Simulation summary

| Crystal | Symmetry | System | Method | Remark | Result |
|---|---|---|---|---|---|
| non-crystalline In–Ga–Zn oxide with [In]:[Ga]:[Zn] = 1:3:6 | - | Ga atom (bonded to 4 O; 2.52 Å from the defect) at an O vacancy holding one H (charge -1; as H on metal; the missing O was bonded to 4 Zn; nearest metals Zn at 1.6 Å, Zn at 1.8 Å, Zn at 1.8 Å, Zn at 2.3 Å and Zn at 3.1 Å) | r2SCAN | such values missed their lab check; a learned potential made the glass; metals trap two of the electrons, and in HSE06 such forms are almost never as stable as charge +1 | quadrupole coupling C_Q of ⁷¹Ga -10.9 MHz; field-gradient asymmetry η 0.37 |
| amorphous oxide of In and Zn in the atomic ratio 1:3 | - | Zn atom (bonded to 4 O; 3.49 Å from the defect) at an O vacancy (charge +2; the missing O was bonded to 1 In and 3 Zn; nearest metals Zn at 2.2 Å, Zn at 2.2 Å, In at 2.6 Å, Zn at 2.6 Å and Zn at 3.5 Å) | HSE06 on r2SCAN geometries | such values missed their lab check; a learned potential made the glass; the sign means little, as η is near 1 | quadrupole coupling C_Q of ⁶⁷Zn -23.4 MHz |
| BCl3 on the clean W-terminated WC(0001) surface | - | non-dissociative adsorption, θ = 1.14 nm⁻² | r2SCAN+rVV10 | this method missed its lab check; at best metastable, as a reacted form is lower in r2SCAN+rVV10 | adsorption energy (negative if bound) -2.25 eV |
| third transition state in the aqueous cleavage of the Si-N bond of Si(CH3)(NH2)2-NHSiH3 (a cluster model of SiCN) by HF with H3PO4 | - | 3 further explicit waters, etchant at 1 mol/L, its parts already together, associative path; at this point: Si-O forms and H transfer | B3LYP-D4/C-PCM | - | Si-N distance (bond to the leaving group) 1.900 Å; magnitude of the imaginary frequency 90 cm-1; Si-O distance (forming bond) 3.113 Å; angle between the forming bond and the bond to the leaving group 85 degrees |
| tetragonal zirconium orthosilicate | I41/amd | substitutional Y impurity at the Zr site, charge 0, spin 1/2, about C1 symmetry, nucleus: Zr with 8 O at 2.06 to 2.31 Å, 2.13 Å from the atom with the most spin | DD-PBE0 on HSE06 geometries | the defect's images may have set the spin's place; the isotropic part is numerically unsure by about 3 MHz; the isotropic part lacks core polarization | isotropic ⁹¹Zr hyperfine coupling a 11.0 MHz |
| TiGe2 | Fddd | (001) surface, C54 structure, axes b < a < c, 17.5 Å slab, relaxed in the 1×1 cell, cut between atomic planes 2.19 Å apart, with Ti and Ge outermost on both sides, for the Ti atom 0.19 Å below the outermost atom | r2SCAN | the slab may have begun to change phase, so it may depend on the thickness | outward displacement from the bulk site -0.06 Å; lateral displacement from the bulk site 0.00 Å; Bader charge 1.24 e; shortest Ti-Ge distance 2.565 Å |
| a-InGaZnO4 surface at a coverage of 6.9 OH/nm² | - | band of the bend of NH bonded to C and Si (the lower in wavenumber of 2 such; one mode per cell) at the reacting site before the step O-H* + O-SiH2(NHtBu)* → (O)2SiH2* + tBuNH2 (earlier: SiH2(NHtBu)2 binds at O-H and loses NHtBu as tBuNH2), cell area 1.2 nm² | rev-vdW-DF2 | such values missed their lab check in r2SCAN+rVV10; one small patch, and a learned potential made the glass | harmonic wavenumber 859 cm-1 |
| YF3(010) slab with one more YF3 unit | - | reaction Y* + F* + Sn(acac)2(g) → Y(acac)* + SnF(acac)(g) at the added Y atom (originally bonded to 6 F), 1.66 nm² surface cell | HSE06-D3(BJ)//r2SCAN+rVV10 | not checked against measurements | reaction energy of the ligand's uptake -0.71 eV |
| bare Ag(111) surface | - | ordered monolayer of the sulfonic acid C18H38O3S (R-SO3H → RSO3* + ½ H2, R = octadecyl) | rev-vdW-DF2 | not checked against measurements; a small difference, which magnifies errors | reaction energy per added molecule (on going from 3.47 to 3.97 per nm², negative if favourable) -1.8 eV; reaction energy per added molecule (on going from 3.97 to 4.63 per nm², negative if favourable) -2.7 eV |
| interstitial O near the interface of amorphous HfO2 on amorphous In2O3 | - | 6.9 Å into the amorphous In2O3 from interface 1, bonded to 2 O at charge +2, bonded to 4 In at charge -2 | HSE06 | one site in one model; its depth differs with its charge | net spin moment (charge state -2) 0.00 μB; length of the O atom's shortest bond, to In (charge state -2) 2.121 Å; intrinsic atomic orbital (IAO) charge of the O atom (charge state -2) -0.85 e |
| cubic copper | Fm-3m | solute element Zn at the (111)-oriented free surface, stepped (557) surface, no reconstruction, close-packed A steps separated by 12.4 Å terraces, one step-edge Cu replaced by Zn every 7.6 Å along the edge | PBEsol | converged only to about 0.04 eV | change in the work function from the clean surface's -0.01 eV |
| monoclinic zirconium oxide | P21/c | substitutional Cd impurity at the Zr site, total spin moment of 1 μB in the -1 charge state and 0 μB in the -2 charge state | DD-r2SCAN | one charge is never the lowest (negative U); such values missed their lab check | vertical emission energy if radiative (electron capture at charge -1) 3.20 eV; vertical photoionization energy (electron release from charge -2) 5.60 eV |
| clean monoclinic HfO2(001) slab | - | surface Hf atom (bonded to 6 O; 0.9 Å below the adsorbate-free surface's top heavy atom) beside intact adsorbed hexafluorobutadiene, surface coverage 0.95 nm⁻² | r2SCAN ΔSCF on r2SCAN+rVV10 geometries | its lab check passed, but had no case like this; the surface is metastable, as it has a lower form; at best metastable, as a reacted form is lower; a bond of the surface opens; less sure for a transition metal in a compound | core-level Hf 4f7/2 binding-energy shift (relative to the substrate's own line) 0.02 eV; initial-state part of the Hf 4f7/2 shift (relative to the substrate's own line) -0.14 eV; final-state (screening) part of the Hf 4f7/2 shift (relative to the substrate's own line) 0.16 eV |
| Ge impurity at the Mo(110)/bcc-Ta(110) coincidence-site-lattice interface | - | replacing the most compressed Mo, coverage one solute atom per 0.63 nm², 9:8 matching of surface cells, rotation 19.5°, Ta strain 1.1% and 1.1% | r2SCAN | not checked against measurements; an idealized interface, with no sites tried inside the Ta; an atom of the conductor has entered the other material | segregation energy from a substitutional site in bulk Mo (negative if bound) -0.02 eV |
| hexagonal titanium | P63/mmc | loosely packed step along the [1-100] direction on the (0001) facet, single-layer height, without reconstruction | r2SCAN+rVV10 on rescaled PBEsol geometries | this method missed its lab check; run without spin, though a magnetic state lies lower | ratio of step energies (this one's per length to that of the close-packed steps (A and B in turn)) 1.19; step formation energy per length (extrapolated to an isolated step from terraces 2.9 to 8.0 Å wide) 86.9 meV/Å |
| reaction Ru(Me-amd)2(CO)2* → Ru(CH3NC(CH3)NCH2)(Me-amd)(CO)2* + H* on Al-terminated RuAl(100) precovered with 2.5 CH3 per nm² | - | 1.61 nm² cell, Me-amd: N,N'-dimethylacetamidinate | r2SCAN+rVV10//rev-vdW-DF2 | the same calculation in rev-vdW-DF2 missed its lab check on clean surfaces' barriers; the barrier may be far too high, as the path may not begin at the reactant's lowest pose; it binds differently on the clean surface | energy of the transition state less that on the clean surface, both relative to the gas -0.62 eV |
| anatase titania | - | substitutional Mn impurity at the Ti site, charge -1, spin 2, about D2d symmetry, nucleus: Ti with 6 O at 1.92 to 2.02 Å, 3.02 Å from the atom with the most spin, mean of 4 alike | r2SCAN on HSE06 geometries | hardly checked against measurements for such a metal; in a test radical the isotropic part was over 25% off the all-electron value | isotropic ⁴⁷Ti hyperfine coupling a -0.92 MHz; axial ⁴⁷Ti hyperfine coupling b (A∥ = a + 2b) -0.21 MHz |
| amorphous oxide of In and Zn in the atomic ratio 1:5 | - | O atom (bonded to 4 Zn at 1.93 to 2.05 Å), sample 3, generated by quenching, no defect introduced | LAK on r2SCAN geometries | such values missed their lab check; a learned potential made the glass | quadrupole coupling C_Q of ¹⁷O -0.93 MHz |
| bond cleavage in Mo(NH2)(PF3)2* yielding Mo(NH)(PF3)2* and H* on the Mo/N-terminated (001) facet of β-phase Mo2N | - | - | harmonic transition-state theory on optB88-vdW//rev-vdW-DF2 | the same calculation in rev-vdW-DF2 missed its lab check on barriers | log10 of the forward rate constant in s⁻¹ (200 °C) 1.6; log10 of the forward rate constant in s⁻¹ (300 °C) 3.8; log10 of the forward rate constant in s⁻¹ (400 °C) 5.3; log10 of the backward rate constant in s⁻¹ (300 °C, per site at unit coverages) 2.7 |
| single W atom adsorbed on Si(111) with a monolayer of F (one atop each top-layer Si atom) | - | - | PBEsol | the same calculation in r2SCAN+rVV10 missed its lab check on barriers; the adatom is metastable, as it's lower once it enters or rearranges the surface; it may sink or react before it hops; an idealized termination | hopping diffusion barrier in the easiest direction 1.577 eV |
| gaseous HgI2 in the saturated vapor over solid HgI2 | - | layered solid with P42/nmc symmetry and 2 formula units per primitive unit cell | r2SCAN+rVV10//rev-vdW-DF2 | the same calculation in rev-vdW-DF2 missed its lab check on differences between like compounds; melting and decomposition are ignored; the volume may be wrong, to judge by measurements | mole fraction (at the temperature where the vapor pressure is 1 Torr) 1 |
| diamond (carbon) | - | Al on a lattice site complexed with Al on a lattice site, ground-state structure at each charge state q | HSE06 | - | lowest principal value of the elastic dipole (positive if it expands the crystal) (charge 0) 19.3 eV; middle principal value of the elastic dipole (positive if it expands the crystal) (charge 0) 61.9 eV; highest principal value of the elastic dipole (positive if it expands the crystal) (charge 0) 61.9 eV |
| tetragonal hafnium orthosilicate | I41/amd | substitutional Ni impurity at the Si site, chemical potentials referenced to the elemental phases | HSE06 | a lower state may be missing; a hybrid suits this metal reservoir poorly; not checked against measurements | formation energy with Fermi level at valence band top (charge -3) 20.55 eV |
| B1 magnesia | - | substitutional Hg impurity at the Mg site, total spin moment of 1 μB in the -1 charge state and 0 μB in the -2 charge state | HISS | - | mass-weighted displacement ΔQ between the charge states (-1/-2) 1.27 amu^½ Å; largest displacement of an atom between the charge states (-1/-2) 0.09 Å |